AuNb$_4$ (I4/m, tetragonal); vdW-DF3-opt2; average volume per atom 18 Å3/atom
SnZnF$_6$ (R$\bar{3}$, rhombohedral), +3% biaxial strain in the (0001) plane, other dimensions held; HSE; calculated band gap 6.3 eV
SnSiS$_4$ (I$\bar{4}$, tetragonal); PET-OMAD-S (machine-learned potential) (remark: without LO-TO splitting); highest Γ-point phonon frequency 523 cm^-1
WHfO$_4$ (I4$_1$md, tetragonal); r²SCAN; density of states within about 0.4 eV of the Fermi energy 0.356 states/eV per atom
AlAg$_5$ (P4/mmm, tetragonal), -0.75% uniaxial strain along [100]; GGA-PBEsol (remark: without LO-TO splitting); highest Γ-point phonon frequency 252 cm^-1
ordered In<sub>0.5</sub>Al<sub>0.25</sub>Ga<sub>0.25</sub>As<sub>0.5</sub>Sb<sub>0.5</sub> (#6); r²SCAN; lowest optical phonon frequency at Γ (imaginary shown as negative) 44.43 cm^-1
TlHBr (Immm, orthorhombic); PET-MAD-S 1.6 (machine-learned potential); lowest optical phonon frequency at Γ (imaginary shown as negative) 21.95 cm^-1
Y2Al2Se (R-3m), on the lattice of Y2Ga2Se; GGA-PBEsol; density of states within about 0.2 eV of the Fermi energy 0.285 states/eV per atom; Drude plasma energy ħω_p averaged over directions 2.879 eV; Drude plasma frequency for light polarized in the basal plane 2.768 eV; c-axis Drude plasma frequency 3.089 eV; orientation-averaged ρλ product 33.28 10⁻¹⁶ Ω m²; bulk resistivity × MFP, basal plane 35.02 10⁻¹⁶ Ω m²
HfSnSi$_2$O$_8$ (Cmm2, orthorhombic); mTASK; direction-averaged hole mass m$_h$ (harmonic mean) 1.824 m₀
GaLaInCa (F$\bar{4}$3m, cubic); OFR2; ΔE$_f$ -0.5 eV/atom
ZrPdSi (F-43m); GGA-PBEsol; Voigt-Reuss-Hill Poisson ratio ν$_{VRH}$ 0.321; polycrystalline longitudinal elastic wave velocity v$_l$ 5.877 km/s; aggregate shear-wave velocity V$_S$ 3.018 km/s; Debye temperature from elastic constants 381.8 K
Bi$_2$Sr$_2$O$_7$ (Imma, orthorhombic); GGA-PBEsol (remark: without LO-TO splitting); highest Γ-point phonon frequency 657 cm^-1
TaBa$_2$RbO$_5$ (Immm, orthorhombic), +0.8% biaxial strain in the (010) plane; GW (G0W0 from HSE06); calculated band gap 5.0 eV
La$_4$O (Pm$\bar{3}$m, cubic); OFR2; ΔE$_f$ -1.2 eV/atom
RhIrLa (Imma, orthorhombic); HSE; ΔE$_f$ -0.8 eV/atom
In$_7$PSb$_6$ (I$\bar{4}$m2, tetragonal); HSEsol; calculated E$_g$ (direct) 0.200 eV
Ni$_3$CoSi$_8$ (Pm$\bar{3}$m, cubic), -0.75% uniaxial strain along [110]; r²SCAN; average volume per atom 13 Å3/atom
SnZnCa (P6$_3$mc, hexagonal), at 0.5 GPa; GGA-PBEsol (remark: without LO-TO splitting); highest Γ-point phonon frequency 226 cm^-1
AlGaZr (Pmma, orthorhombic); HSE (remark: without LO-TO splitting); highest Γ-point phonon frequency 460 cm^-1
BiInS$_2$ (P2/c, monoclinic); GGA-PBEsol; average volume per atom 25 Å3/atom
AlBN$_2$ (Pmc2$_1$, orthorhombic), -3.6% biaxial strain in the (100) plane; HSE; calculated E$_g$ (direct) 5.826 eV
A15 AuNb$_3$, +0.5% biaxial strain in the (110) plane; GGA-PBEsol (remark: without LO-TO splitting); highest Γ-point phonon frequency 232 cm^-1
CuAg$_2$Mo$_2$ (I4mm, tetragonal), at 12 GPa; HSE; density of states within about 0.2 eV of the Fermi energy 0.503 states/eV per atom
W2Al (I4/mcm); PET-OMat-S (machine-learned potential); bulk elastic modulus 219 GPa
Cu$_2$Te$_2$S (C2/m, monoclinic), +3% biaxial strain in the (001) plane; r²SCAN; density of states within about 0.2 eV of the Fermi energy 0.445 states/eV per atom; E$_{strained}$ − E$_{unstrained}$ 6.301 meV atom⁻¹; avg. in-plane stress (+ = tension) 1.364 GPa
Ni$_5$Nb (F$\bar{4}$3m, cubic), at 4 GPa; PET-OMat-S (machine-learned potential); lowest optical phonon frequency at Γ (imaginary shown as negative) 77.75 cm^-1
VZrBr$_6$ (P$\bar{3}$1m, trigonal), at 4.5 GPa; vdW-DF2; magnetization M 0.0 μB per atom
NbAgNa$_2$O$_4$ (I$\bar{4}$2m, tetragonal); GAM; ΔE$_f$ -1.7 eV/atom
stannite CuZn2InS4 (I-42m), +2.4% uniaxial strain along [110]; HSE; calculated E$_g$ (direct) 2.010 eV; E$_{strained}$ − E$_{unstrained}$ 3.017 meV atom⁻¹; uniaxial tensile stress (negative in compression) 1.936 GPa
SnSr$_2$O$_4$ (Cmce, orthorhombic), at 2.5 GPa; SCAN+rVV10; average volume per atom 15 Å3/atom
Hg$_4$MgSTe$_4$ (I$\bar{4}$m2, tetragonal), +0.75% biaxial strain in the (001) plane; GGA-PBEsol; E$_{strained}$ − E$_{unstrained}$ 0.434 meV atom⁻¹; avg. in-plane stress (+ = tension) 0.284 GPa
TiSe$_3$ (P2$_1$/m, monoclinic), +3.6% shear strain between [010] and [100]; r2SCAN+D3(BJ); lowest optical phonon frequency at Γ (imaginary shown as negative) 48.86 cm^-1